First-principles data

## Ta2Fe3Al (P63/mmc)
r²SCAN results
color coordinate L*: 80
a* value: 3
CIE 1976 b* coordinate: 1
C*: 3

## NaTa3O8 (Ibam)
r²SCAN results
conduction-band density-of-states effective mass: 1.4 m0
conduction band effective density of states N_c at 300 K: 4.2e+19 cm^-3
energy separation between the two lowest conduction bands: 0.85 eV
hole effective mass m_h*: 1.4 m0
m*_DOS,h: 2.5 m0
valence band effective density of states N_v at 300 K: 1e+20 cm^-3

## Cu8Au4In (Pmm2)
r²SCAN results
ρλ along the worst axis: 15.1 ×10⁻¹⁶ Ω m²

## HgInUCl6 (P-31c)
r2SCAN+rVV10 results
energy above the convex hull: 201 meV per atom
E_coh: 3.41 eV/atom
mass per unit volume: 4.14 g/cm^3
ΔH_f (incl. SOC): -1.496 eV/atom